Simulation summary

Q: What does r2SCAN+U give for MgFeGe2O6 in C2/c?
A: The mean on-site interatomic force constant (IFC) for Mg is 153 N/m, the mean on-site interatomic force constant (IFC) for Fe is 173 N/m, the mean on-site interatomic force constant (IFC) for Ge is 567 N/m and the mean on-site interatomic force constant (IFC) for O is 260 N/m.

Q: What does r2SCAN+rVV10 give for C₅H₉N₂NaO₆ in P-1?
A: The mean on-site interatomic force constant (IFC) for Na is 59 N/m, the mean on-site interatomic force constant (IFC) for C is 797 N/m, the mean on-site interatomic force constant (IFC) for O is 473 N/m, the mean on-site interatomic force constant (IFC) for N is 741 N/m and the mean on-site interatomic force constant (IFC) for H is 256 N/m.

Q: What does DFT-r2SCAN give for ScCoSi in Pnma?
A: The mean on-site interatomic force constant (IFC) for Sc is 143 N/m, the mean on-site interatomic force constant (IFC) for Co is 160 N/m and the mean on-site interatomic force constant (IFC) for Si is 186 N/m.

Task: estimate the r2SCAN+rVV10 result for PO₂F in P2₁2₁2₁.
Answer: mean on-site interatomic force constant (IFC) for P 1071 N/m, mean on-site interatomic force constant (IFC) for O 431 N/m and mean on-site interatomic force constant (IFC) for F 276 N/m

Q: What does DFT-r2SCAN give for Lu₂TiO₅ in Pnma?
A: The mean on-site interatomic force constant (IFC) for Lu is 218 N/m, the mean on-site interatomic force constant (IFC) for Ti is 504 N/m and the mean on-site interatomic force constant (IFC) for O is 210 N/m.

Q: What does DFT-r2SCAN give for CuRhSnS₄ in Imma?
A: The mean on-site interatomic force constant (IFC) for Cu is 56 N/m, the mean on-site interatomic force constant (IFC) for Rh is 272 N/m, the mean on-site interatomic force constant (IFC) for Sn is 195 N/m and the mean on-site interatomic force constant (IFC) for S is 164 N/m.

Q: What does r2SCAN+rVV10 give for Cs2PdCl4 in P4/mmm?
A: The mean on-site interatomic force constant (IFC) for Cs is 32 N/m, the mean on-site interatomic force constant (IFC) for Pd is 221 N/m and the mean on-site interatomic force constant (IFC) for Cl is 75 N/m.

Q: What does DFT-r2SCAN give for double perovskite Ba₂InSbO₆?
A: The mean on-site interatomic force constant (IFC) for Ba is 107 N/m, the mean on-site interatomic force constant (IFC) for In is 268 N/m, the mean on-site interatomic force constant (IFC) for Sb is 565 N/m and the mean on-site interatomic force constant (IFC) for O is 170 N/m.

Q: What does r2SCAN+U give for Sr2MnTaO6 in P21/c?
A: The mean on-site interatomic force constant (IFC) for Sr is 101 N/m, the mean on-site interatomic force constant (IFC) for Mn is 316 N/m, the mean on-site interatomic force constant (IFC) for Ta is 500 N/m and the mean on-site interatomic force constant (IFC) for O is 190 N/m.

Q: What does DFT-r2SCAN give for GdBi₂O₄Cl in P4/mmm?
A: The mean on-site interatomic force constant (IFC) for Gd is 194 N/m, the mean on-site interatomic force constant (IFC) for Bi is 214 N/m, the mean on-site interatomic force constant (IFC) for O is 153 N/m and the mean on-site interatomic force constant (IFC) for Cl is 29 N/m.

Task: estimate the DFT-r2SCAN result for Rb₄ThO₄ in C2/m.
Answer: mean on-site interatomic force constant (IFC) for Rb 50 N/m, mean on-site interatomic force constant (IFC) for Th 279 N/m and mean on-site interatomic force constant (IFC) for O 89 N/m

Q: What does DFT-r2SCAN give for La₂GaN₃ in C2/c?
A: The mean on-site interatomic force constant (IFC) for La is 158 N/m, the mean on-site interatomic force constant (IFC) for Ga is 277 N/m and the mean on-site interatomic force constant (IFC) for N is 159 N/m.

Q: What does DFT-r2SCAN give for alpha-quartz SiO₂?
A: The mean on-site interatomic force constant (IFC) for Si is 788 N/m and the mean on-site interatomic force constant (IFC) for O is 418 N/m.

Q: What does DFT-r2SCAN give for Ba₇Al(BO₃)₆ in R-3?
A: The mean on-site interatomic force constant (IFC) for Ba is 88 N/m, the mean on-site interatomic force constant (IFC) for Al is 205 N/m, the mean on-site interatomic force constant (IFC) for B is 559 N/m and the mean on-site interatomic force constant (IFC) for O is 269 N/m.

Task: estimate the DFT-r2SCAN result for SrAl₂As₂O₇ in R32.
Answer: mean on-site interatomic force constant (IFC) for Sr 86 N/m, mean on-site interatomic force constant (IFC) for Al 471 N/m, mean on-site interatomic force constant (IFC) for As 423 N/m and mean on-site interatomic force constant (IFC) for O 266 N/m

Task: estimate the DFT-r2SCAN result for Ag₂Se in Pnma.
Answer: mean on-site interatomic force constant (IFC) for Ag 47 N/m and mean on-site interatomic force constant (IFC) for Se 67 N/m